DFT results

amorphous In-Ga oxide (In:Ga = 2:1), O atom (bonded to 4 In; 3.99 Å from the defect) at an O vacancy holding one H (charge -1; as H on metal; the missing O was bonded to 2 In and 1 Ga; nearest metals Ga at 1.9 Å, In at 2.1 Å, In at 2.3 Å, In at 3.2 Å and Ga at 3.3 Å) by DFT-r2SCAN (remark: such values missed their lab check; a learned potential made the glass; metals trap two of the electrons, and in HSE06 such forms are almost never as stable as charge +1) => quadrupole coupling C_Q of ¹⁷O 2.88 MHz, field-gradient asymmetry η 0.72
amorphous oxide of In and Zn in the atomic ratio 2:1, O atom (bonded to 3 In and 1 Zn at 2.08 to 2.24 Å), defect-free, quenched sample 5 by HSE06 on r²SCAN geometries (remark: such values missed their lab check; a learned potential made the glass; the sign means little, as η is near 1) => quadrupole coupling C_Q of ¹⁷O -2.31 MHz
In-Ga-Zn oxide (amorphous, 1:4:1 metal atomic ratio), O atom (bonded to 2 Ga and 1 Zn; to 1 In, 2 Ga and 1 Zn without the defect; 3.89 Å from the defect) at an O vacancy holding one H (charge -1; as H on metal; the missing O was bonded to 1 In, 1 Ga and 2 Zn; nearest metals Zn at 1.9 Å, Zn at 2.0 Å, Ga at 2.2 Å, In at 2.2 Å and Ga at 3.4 Å) by HSE06 on r²SCAN geometries (remark: such values missed their lab check; a learned potential made the glass; metals trap two of the electrons, and in HSE06 such forms are almost never as stable as charge +1; includes a lasting rearrangement of the glass; the sign means little, as η is near 1) => quadrupole coupling C_Q of ¹⁷O 4.10 MHz
amorphous oxide of In and Zn in the atomic ratio 1:2, O atom (bonded to 1 In and 3 Zn at 1.93 to 2.20 Å), defect-free, quenched sample 7 by HSE06 on r²SCAN geometries (remark: such values missed their lab check; a learned potential made the glass) => quadrupole coupling C_Q of ¹⁷O 1.20 MHz
In-Ga-Zn oxide (amorphous, 4:1:1 metal atomic ratio), O atom (bonded to 2 In and 2 Zn; 3.24 Å from the defect) at interstitial H (charge +1; as a hydroxyl; nearest metals In at 2.6 Å, In at 2.7 Å, In at 2.7 Å, In at 3.0 Å and In at 3.1 Å) by DFT-r2SCAN (remark: such values missed their lab check; a learned potential made the glass) => quadrupole coupling C_Q of ¹⁷O 2.26 MHz, field-gradient asymmetry η 0.31
amorphous oxide of In and Zn in the atomic ratio 5:1, O atom (bonded to 3 In and 1 Zn at 2.04 to 2.45 Å), defect-free, quenched sample 4 by HSE06 on r²SCAN geometries (remark: such values missed their lab check; a learned potential made the glass) => quadrupole coupling C_Q of ¹⁷O 4.62 MHz
amorphous oxide of Ga and Zn in the atomic ratio 5:1, O atom (bonded to 2 Ga and 1 Zn; 3.68 Å from the defect) at interstitial H (charge -1; as a hydroxyl; nearest metals Ga at 2.3 Å, Ga at 2.4 Å, Ga at 2.6 Å, Zn at 2.7 Å and Ga at 3.1 Å) by HSE06 on r²SCAN geometries (remark: such values missed their lab check; a learned potential made the glass; metals trap two of the electrons) => quadrupole coupling C_Q of ¹⁷O -3.07 MHz
amorphous oxide of Ga and Zn in the atomic ratio 1:2, O atom (bonded to 1 Ga and 3 Zn; 3.35 Å from the defect) at interstitial H (charge -1; as a hydroxyl; nearest metals Zn at 2.4 Å, Zn at 2.4 Å, Zn at 2.4 Å, Zn at 2.7 Å and Ga at 2.9 Å) by HSE06 on r²SCAN geometries (remark: such values missed their lab check; a learned potential made the glass; it may ionize in a larger cell; metals trap two of the electrons, and in HSE06 such forms are almost never as stable as charge +1; includes a lasting rearrangement of the glass) => quadrupole coupling C_Q of ¹⁷O -2.54 MHz
amorphous oxide of In and Zn in the atomic ratio 1:1, O atom (bonded to 3 In; 3.32 Å from the defect) at an O vacancy (charge 0; the missing O was bonded to 4 In; nearest metals In at 1.4 Å, In at 2.0 Å, In at 2.4 Å, In at 2.5 Å and Zn at 3.3 Å) by DFT-r2SCAN (remark: such values missed their lab check; a learned potential made the glass) => quadrupole coupling C_Q of ¹⁷O 6.17 MHz, field-gradient asymmetry η 0.48
amorphous In-Ga-Zn oxide (In:Ga:Zn = 3:1:1), O atom (bonded to 4 In; to 3 In without the defect; 2.61 Å from the defect) at interstitial H (charge -1; as H on metal; nearest metals Ga at 1.8 Å, In at 1.9 Å, Zn at 3.0 Å, In at 3.4 Å and In at 3.4 Å) by HSE06 on r²SCAN geometries (remark: such values missed their lab check; a learned potential made the glass; usually not the lowest form at this charge; the sign means little, as η is near 1) => quadrupole coupling C_Q of ¹⁷O -3.17 MHz
Ga$_{2}$O$_{3}$ (amorphous), O atom (bonded to 3 Ga; 3.90 Å from the defect) at interstitial H (charge +1; as a hydroxyl; nearest metals Ga at 2.4 Å, Ga at 2.4 Å, Ga at 2.6 Å, Ga at 2.7 Å and Ga at 3.4 Å) by LAK on r²SCAN geometries (remark: such values missed their lab check; a learned potential made the glass) => quadrupole coupling C_Q of ¹⁷O 5.13 MHz
amorphous oxide of Ga and Zn in the atomic ratio 2:1, O atom (bonded to 2 Ga and 1 Zn; 3.24 Å from the defect) at an O vacancy with one H 3.6 Å away (charge -1; as H on metal; the missing O was bonded to 2 Ga and 1 Zn; the metals nearest to the vacant site are Ga at 1.5 Å, Ga at 1.6 Å, Zn at 2.1 Å, Ga at 3.2 Å and Ga at 3.2 Å) by DFT-r2SCAN (remark: such values missed their lab check; a learned potential made the glass; metals trap two of the electrons; includes a lasting rearrangement of the glass) => quadrupole coupling C_Q of ¹⁷O 5.34 MHz, field-gradient asymmetry η 0.17
amorphous oxide of In and Zn in the atomic ratio 1:5, O atom (bonded to 1 In and 3 Zn at 1.93 to 2.18 Å), defect-free, quenched sample 3 by HSE06 on r²SCAN geometries (remark: such values missed their lab check; a learned potential made the glass) => quadrupole coupling C_Q of ¹⁷O -4.82 MHz
In-Ga-Zn oxide (amorphous, 3:1:2 metal atomic ratio), O atom (bonded to 2 In, 1 Ga and 1 Zn; 2.75 Å from the defect) at interstitial H (charge -1; as H on metal; nearest metals In at 1.8 Å, Zn at 2.0 Å, Ga at 2.7 Å, In at 2.8 Å and Zn at 2.9 Å) by LAK on r²SCAN geometries (remark: such values missed their lab check; a learned potential made the glass; usually not the lowest form at this charge; includes a lasting rearrangement of the glass; the sign means little, as η is near 1) => quadrupole coupling C_Q of ¹⁷O -2.15 MHz
amorphous In-Ga-Zn oxide (In:Ga:Zn = 1:2:1), O atom (neighbours Ga at 1.94 Å (which has 5 O), Ga at 1.98 Å (5 O), Zn at 1.99 Å (4 O), Zn at 2.48 Å (4 O); 2.53 Å from the defect) at an O vacancy (charge 0; the missing O was bonded to 1 In and 2 Zn; nearest metals Zn at 1.6 Å, In at 1.6 Å, Zn at 1.9 Å, Ga at 3.4 Å and Ga at 3.6 Å) by HSE06 on r²SCAN geometries (remark: such values missed their lab check; a learned potential made the glass) => quadrupole coupling C_Q of ¹⁷O 5.54 MHz, field-gradient asymmetry η 0.39
amorphous oxide of In and Ga in the atomic ratio 1:5, O atom (bonded to 3 Ga; 2.59 Å from the defect) at an O vacancy with one H 2.2 Å away (charge -1; as H on metal; the missing O was bonded to 3 Ga; the metals nearest to the vacant site are Ga at 1.5 Å, Ga at 1.6 Å, Ga at 2.2 Å, In at 3.2 Å and Ga at 3.4 Å) by HSE06 on r²SCAN geometries (remark: such values missed their lab check; a learned potential made the glass; metals trap two of the electrons, and in HSE06 such forms are almost never as stable as charge +1) => quadrupole coupling C_Q of ¹⁷O 6.28 MHz
amorphous oxide of In and Ga in the atomic ratio 3:1, O atom (bonded to 3 In and 1 Ga; 3.95 Å from the defect) at interstitial H (charge +1; as a hydroxyl; nearest metals In at 2.7 Å, In at 2.7 Å, In at 2.8 Å, In at 2.9 Å and In at 3.0 Å) by DFT-r2SCAN (remark: such values missed their lab check; a learned potential made the glass; includes a lasting rearrangement of the glass) => quadrupole coupling C_Q of ¹⁷O -0.83 MHz, field-gradient asymmetry η 0.41
amorphous In-Ga-Zn oxide (In:Ga:Zn = 2:1:3), O atom (bonded to 1 In and 2 Zn; 2.86 Å from the defect) at interstitial H (charge +1; as a hydroxyl; nearest metals Zn at 2.4 Å, In at 2.7 Å, In at 2.7 Å, Zn at 2.9 Å and Zn at 3.0 Å) by HSE06 on r²SCAN geometries (remark: such values missed their lab check; a learned potential made the glass) => quadrupole coupling C_Q of ¹⁷O 5.32 MHz
amorphous oxide of Ga and Zn in the atomic ratio 1:5, O atom (bonded to 1 Ga and 3 Zn; 3.87 Å from the defect) at an O vacancy with one H 2.6 Å away (charge -1; as H on metal; the missing O was bonded to 1 Ga and 2 Zn; the metals nearest to the vacant site are Zn at 1.4 Å, Zn at 1.5 Å, Zn at 1.8 Å, Ga at 2.5 Å and Zn at 2.9 Å) by HSE06 on r²SCAN geometries (remark: such values missed their lab check; a learned potential made the glass; it may ionize in a larger cell; metals trap two of the electrons, and in HSE06 such forms are almost never as stable as charge +1) => quadrupole coupling C_Q of ¹⁷O 3.01 MHz
In-Ga-Zn oxide (amorphous, 10:1:1 metal atomic ratio), O atom (bonded to 3 In and 1 Ga at 1.82 to 2.46 Å), defect-free, quenched sample 6 by DFT-r2SCAN (remark: such values missed their lab check; a learned potential made the glass; the sign means little, as η is near 1) => quadrupole coupling C_Q of ¹⁷O -2.87 MHz, field-gradient asymmetry η 0.93
In-Ga-Zn oxide (amorphous, 3:2:1 metal atomic ratio), O atom (bonded to 2 In and 1 Ga; 3.44 Å from the defect) at an O vacancy (charge 0; the missing O was bonded to 1 In, 1 Ga and 1 Zn; nearest metals In at 1.8 Å, Ga at 2.5 Å, Zn at 2.6 Å, Zn at 2.7 Å and In at 3.3 Å) by DFT-r2SCAN (remark: such values missed their lab check; a learned potential made the glass; it may ionize in a larger cell) => quadrupole coupling C_Q of ¹⁷O 5.62 MHz, field-gradient asymmetry η 0.48
amorphous phase of InGaZnO$_{4}$ (270 K/ps quench), O atom (bonded to 1 Ga and 3 Zn; 2.89 Å from the defect) at an O vacancy (charge +2; the missing O was bonded to 1 In, 1 Ga and 1 Zn; nearest metals Zn at 1.9 Å, In at 2.2 Å, Zn at 2.5 Å, Ga at 3.1 Å and Zn at 3.4 Å) by DFT-r2SCAN (remark: such values missed their lab check; a learned potential made the glass; includes a lasting rearrangement of the glass) => quadrupole coupling C_Q of ¹⁷O 1.97 MHz, field-gradient asymmetry η 0.47
amorphous oxide of Ga and Zn in the atomic ratio 1:1, O atom (bonded to 2 Ga and 1 Zn; 3.51 Å from the defect) at interstitial H (charge +1; as a hydroxyl; nearest metals Ga at 2.4 Å, Zn at 2.6 Å, Zn at 2.6 Å, Ga at 2.6 Å and Zn at 2.7 Å) by DFT-r2SCAN (remark: such values missed their lab check; a learned potential made the glass) => quadrupole coupling C_Q of ¹⁷O 5.40 MHz, field-gradient asymmetry η 0.37
In-Ga-Zn oxide (amorphous, 2:1:2 metal atomic ratio), O atom (bonded to 1 In and 3 Zn at 1.91 to 2.36 Å), defect-free, quenched sample 7 by DFT-r2SCAN (remark: such values missed their lab check; a learned potential made the glass) => quadrupole coupling C_Q of ¹⁷O -2.64 MHz, field-gradient asymmetry η 0.89
amorphous oxide of In and Ga in the atomic ratio 1:1, O atom (bonded to 1 In and 2 Ga at 1.85 to 2.19 Å), defect-free, quenched sample 8 by DFT-r2SCAN (remark: such values missed their lab check; a learned potential made the glass) => quadrupole coupling C_Q of ¹⁷O 2.95 MHz, field-gradient asymmetry η 0.67
amorphous In-Ga-Zn oxide (In:Ga:Zn = 1:3:6), O atom (bonded to 1 In and 3 Zn; 2.70 Å from the defect) at an O vacancy (charge 0; the missing O was bonded to 1 Ga and 3 Zn; nearest metals Zn at 1.5 Å, Ga at 2.2 Å, Zn at 2.4 Å, Zn at 2.6 Å and Ga at 3.1 Å) by DFT-r2SCAN (remark: such values missed their lab check; a learned potential made the glass; it may ionize in a larger cell) => quadrupole coupling C_Q of ¹⁷O -4.51 MHz, field-gradient asymmetry η 0.18
amorphous oxide of In and Ga in the atomic ratio 1:2, O atom (bonded to 1 In and 2 Ga; 3.48 Å from the defect) at an O vacancy (charge +2; the missing O was bonded to 2 In and 1 Ga; nearest metals Ga at 2.0 Å, In at 2.1 Å, In at 2.5 Å, In at 3.0 Å and In at 3.2 Å) by DFT-r2SCAN (remark: such values missed their lab check; a learned potential made the glass) => quadrupole coupling C_Q of ¹⁷O 6.22 MHz, field-gradient asymmetry η 0.27
In-Ga-Zn oxide (amorphous, 5:1:3 metal atomic ratio), O atom (bonded to 1 Ga and 2 Zn; 2.87 Å from the defect) at an O vacancy holding two H (charge 0; as two H on metals; the missing O was bonded to 2 In, 1 Ga and 1 Zn; nearest metals Zn at 2.1 Å, Ga at 2.1 Å, In at 2.2 Å, In at 2.3 Å and In at 3.4 Å) by LAK on r²SCAN geometries (remark: such values missed their lab check; a learned potential made the glass; the sign means little, as η is near 1) => quadrupole coupling C_Q of ¹⁷O 3.97 MHz
amorphous oxide of In and Zn in the atomic ratio 1:3, O atom (bonded to 1 In and 3 Zn; 3.89 Å from the defect) at interstitial H (charge +1; as a hydroxyl; nearest metals Zn at 2.2 Å, Zn at 2.3 Å, Zn at 2.5 Å, Zn at 2.7 Å and Zn at 2.7 Å) by HSE06 on r²SCAN geometries (remark: such values missed their lab check; a learned potential made the glass) => quadrupole coupling C_Q of ¹⁷O -2.19 MHz
In-Ga-Zn oxide (amorphous, 4:2:3 metal atomic ratio), O atom (bonded to 3 In and 1 Zn; 2.62 Å from the defect) at an O vacancy holding one H (charge -1; as H on metal; the missing O was bonded to 2 In and 1 Ga; nearest metals In at 1.8 Å, In at 1.8 Å, Ga at 2.1 Å, In at 3.1 Å and Ga at 3.2 Å) by HSE06 on r²SCAN geometries (remark: such values missed their lab check; a learned potential made the glass; it may ionize in a larger cell; metals trap two of the electrons, and in HSE06 such forms are almost never as stable as charge +1) => quadrupole coupling C_Q of ¹⁷O -1.78 MHz
In$_{2}$O$_{3}$ (amorphous), O atom (bonded to 4 In; 3.85 Å from the defect) at interstitial H (charge +1; as a hydroxyl; nearest metals In at 2.4 Å, In at 2.7 Å, In at 2.8 Å, In at 2.9 Å and In at 3.7 Å) by LAK on r²SCAN geometries (remark: such values missed their lab check; a learned potential made the glass) => quadrupole coupling C_Q of ¹⁷O 3.02 MHz